With r2SCAN+rVV10, we obtain for Lu-Ta co-doped Pbcn HfO₂ (3.12 cat.% Lu, 3.12 cat.% Ta) (stress-free, Hf₃₀LuTaO₆₄ SQS supercell, one configuration) an O effective coordination number of 2.9 and an average bond length of O of 2.079 angstrom. Calculations on Al-doped, O-deficient Pca2_1 Hf₀.₅Zr₀.₅O₂ with Al on 6.25% of cation sites and O vacancies on 1.56% (charge-compensating) plus 3.12% (uncompensated) of the O sites (stress-free, Hf₁₅Zr₁₅Al₂O₆₁ SQS supercell, one configuration) with r2SCAN+rVV10 yield an O effective coordination number of 3.3 and an average bond length of O of 2.113 angstrom. With r2SCAN+rVV10, we obtain for aluminum-doped Hf₀.₅Zr₀.₅O₂ in the polar Pca2_1 phase, Al on 6.25% of cation sites with compensating V_O on 1.56% of O sites ((111) layer biaxially strained by 0%, one Hf₁₅Zr₁₅Al₂O₆₃ quasirandom cell, no configurational averaging) an O effective coordination number of 3.3 and an average bond length of O of 2.113 angstrom. With r2SCAN+rVV10, we obtain for Hf₀.₅Zr₀.₅O₂, tetragonal, S.G. P42/nmc, 6.25% of cation sites occupied by Ti (polar-phase (111) in-plane lattice, ε∥ = +3%, this phase in its lowest-energy epitaxial orientation, single quasirandom Hf₁₅Zr₁₅Ti₂O₆₄ supercell) (remark: the tetragonal cell is distorted, and is tetragonal only on average) an O effective coordination number of 3.1 and an average bond length of O of 2.115 angstrom. With r2SCAN+rVV10, we obtain for rock salt AlN with Ca on 8.33% of the cation sites and O on 8.33% of the anion sites (stress-free, one quasi-random Al44Ca4N44O4 cell) an O effective coordination number of 4.7 and an average bond length of O of 2.034 angstrom. With r2SCAN+rVV10, we obtain for Ga-doped m-Hf₀.₅Zr₀.₅O₂ (P21/c), 6.25 cat% Ga, with 1.56% compensating O vacancies (polar-phase (001) in-plane lattice, ε∥ = +1%, this phase in its lowest-energy epitaxial orientation, single quasirandom Hf₁₅Zr₁₅Ga₂O₆₃ supercell) an O effective coordination number of 3.4 and an average bond length of O of 2.113 angstrom. Calculations on scandium-doped Hf₀.₅Zr₀.₅O₂ in the polar Pca2_1 phase, Sc on 6.25% of cation sites with compensating V_O on 1.56% of O sites (polar-phase (001) in-plane lattice, ε∥ = 0%, this phase in its lowest-energy epitaxial orientation, single quasirandom Hf₁₅Zr₁₅Sc₂O₆₃ supercell) with r2SCAN+rVV10 yield an O effective coordination number of 3.4 and an average bond length of O of 2.134 angstrom. Calculations on tetragonal (P42/nmc) Hf₀.₅Zr₀.₅O₂:Ca with Ca at a cation-site fraction of 3.12% and compensating V_O at an O-site fraction of 1.56% (polar-phase (001) in-plane lattice, ε∥ = 0%, this phase in its lowest-energy epitaxial orientation, single quasirandom Zr₁₆Hf₁₅CaO₆₃ supercell) with r2SCAN+rVV10 yield an O effective coordination number of 3.2 and an average bond length of O of 2.142 angstrom. With r2SCAN+rVV10, we obtain for Ce-doped polar orthorhombic Hf₀.₅Zr₀.₅O₂ (Pca2₁) with Ce on 6.25% of cation sites ((111) layer biaxially strained by -3%, one Hf₁₅Zr₁₅Ce₂O₆₄ quasirandom cell, no configurational averaging) an O effective coordination number of 3.4 and an average bond length of O of 2.123 angstrom. Calculations on antipolar orthorhombic (Pbca) Hf0.5Zr0.5O2 with Ge on 6.25% of the cation sites (clamped to the polar phase's (111) plane at +1% biaxial strain, in its own lowest orientation, one quasi-random Hf15Zr15Ge2O64 cell) with r2SCAN+rVV10 yield an O effective coordination number of 3.3 and an average bond length of O of 2.128 angstrom. Calculations on wurtzite-structure Zn₀.₆₇Mg₀.₃₃O with 4.17% cation-site occupancy by aluminum and 2.08% charge-compensating metal-site vacancies (stress-free, Zn₂₉Mg₁₆Al₂O₄₈ SQS supercell, one configuration) with r2SCAN+rVV10 yield an O effective coordination number of 3.9 and an average bond length of O of 1.953 angstrom. With r2SCAN+rVV10, we obtain for yttrium- and germanium-doped Pca2_1 HfO₂ with the two dopants on 12.5% and 6.25% of the cation sites respectively and 3.12% of the O sites vacant for charge compensation (stress-free, Hf₂₆Y₄Ge₂O₆₂ SQS supercell, one configuration) an O effective coordination number of 3.1 and an average bond length of O of 2.099 angstrom. With r2SCAN+rVV10, we obtain for polar orthorhombic (Pca21) ZrO₂ with La on 6.25% of the cation sites and Nb on 6.25% of the cation sites (stress-free, Zr₂₈La₂Nb₂O₆₄ SQS supercell, one configuration) an O effective coordination number of 3.3 and an average bond length of O of 2.143 angstrom. Calculations on tetragonal (P42/nmc) Hf0.5Zr0.5O2 with W on 6.25% of the cation sites and compensating vacancies on 3.12% of the cation sites (stress-free, one quasi-random Zr15Hf14W2O64 cell) with r2SCAN+rVV10 (remark: the tetragonal cell is distorted, and is tetragonal only on average) yield an O effective coordination number of 3.0 and an average bond length of O of 2.103 angstrom. With r2SCAN+rVV10, we obtain for gadolinium-doped Hf₀.₅Zr₀.₅O₂ in the polar Pca2_1 phase, Gd on 6.25% of cation sites with compensating V_O on 1.56% of O sites ((111) layer biaxially strained by -2%, one Hf₁₅Zr₁₅Gd₂O₆₃ quasirandom cell, no configurational averaging) an O effective coordination number of 3.4 and an average bond length of O of 2.127 angstrom. With r2SCAN+rVV10, we obtain for antipolar orthorhombic (Pbca) ZrO2 with La on 3.12% of the cation sites and Nb on 3.12% of the cation sites (stress-free, one quasi-random Zr30LaNbO64 cell) an O effective coordination number of 3.4 and an average bond length of O of 2.147 angstrom. Calculations on non-polar orthorhombic (Pbcn) HfO2 with Al on 3.12% of the cation sites and Ta on 3.12% of the cation sites (stress-free, one quasi-random Hf30AlTaO64 cell) with r2SCAN+rVV10 yield an O effective coordination number of 2.9 and an average bond length of O of 2.071 angstrom. Calculations on polar orthorhombic (Pca21) ZrO₂ with La on 6.25% of the cation sites and Nb on 6.25% of the cation sites ((001) layer biaxially strained by +2%, one Zr₂₈La₂Nb₂O₆₄ quasirandom cell, no configurational averaging) with r2SCAN+rVV10 yield an O effective coordination number of 3.2 and an average bond length of O of 2.148 angstrom. Calculations on tetragonal (P42/nmc) Hf₀.₅Zr₀.₅O₂:Y with Y at a cation-site fraction of 6.25% and compensating V_O at an O-site fraction of 1.56% (polar-phase (001) in-plane lattice, ε∥ = -3%, this phase in its lowest-energy epitaxial orientation, single quasirandom Hf₁₅Zr₁₅Y₂O₆₃ supercell) with r2SCAN+rVV10 yield an O effective coordination number of 3.4 and an average bond length of O of 2.140 angstrom. Calculations on w-Zn₀.₆₇Mg₀.₃₃O with Na at 4.17% of the metal sites and charge-balancing vacancies at 2.08% of the O sites (stress-free, Zn₃₀Mg₁₆Na₂O₄₇ SQS supercell, one configuration) with r2SCAN+rVV10 yield an O effective coordination number of 3.9 and an average bond length of O of 1.968 angstrom. With r2SCAN+rVV10, we obtain for polar orthorhombic (Pca21) Hf0.5Zr0.5O2 with Sr on 3.12% of the cation sites and compensating vacancies on 1.56% of the O sites ((111) film at +1% biaxial strain, one quasi-random Zr16Hf15SrO63 cell) an O effective coordination number of 3.3 and an average bond length of O of 2.142 angstrom. Calculations on polar orthorhombic (Pca21) Hf0.5Zr0.5O2 with Si on 3.12% of the cation sites and uncompensated vacancies on 1.56% of the O sites (stress-free, one quasi-random Zr16Hf15SiO63 cell) with r2SCAN+rVV10 yield an O effective coordination number of 3.3 and an average bond length of O of 2.124 angstrom. With r2SCAN+rVV10, we obtain for Hf₀.₅Zr₀.₅O₂, tetragonal, S.G. P42/nmc, 6.25% of cation sites occupied by Si (polar-phase (111) in-plane lattice, ε∥ = +1%, this phase in its lowest-energy epitaxial orientation, single quasirandom Hf₁₅Zr₁₅Si₂O₆₄ supercell) (remark: the tetragonal cell is distorted, and is tetragonal only on average) an O effective coordination number of 3.0 and an average bond length of O of 2.067 angstrom. With r2SCAN+rVV10, we obtain for antipolar Pbca-HfO₂ with 6.25% of the host cations replaced by yttrium and 6.25% by tantalum (stress-free, Hf₂₈Y₂Ta₂O₆₄ SQS supercell, one configuration) an O effective coordination number of 3.4 and an average bond length of O of 2.130 angstrom.